Calculated properties

| Formula | Space group | System | Method | Remark | Energy relative to the P1 order [meV/atom] |
|---|---|---|---|---|---|
| Zn2In2GaGe | P-1, No. 2 | P-1 order with 33% unlike pairs | LDA | doubtful: it includes the strain energy of another functional's geometry | 1.236 |
| ordered AuN2Te0.5Se0.5 | P-1, No. 2 | P-1 order with 100% unlike pairs | r²SCAN | doubtful: it includes the strain energy of another functional's geometry | 1.016 |
| LiAgHgSnS3Te | Cm | - | TPSSh | doubtful: it includes the strain energy of another functional's geometry | 39.41 |
| SrAg2SnS3Se | P21, No. 4 | - | vdW-DF-cx | doubtful: it includes the strain energy of another functional's geometry | -0.962 |
| Cd2SnSe3S | Cc, No. 9 | - | HSE | - | 73.92 |
| NaGaCl3Br | Cm, No. 8 | Cm order with 50% unlike pairs | GGA-PBEsol | doubtful: a label or description may not fit the structure that was computed | 0.034 |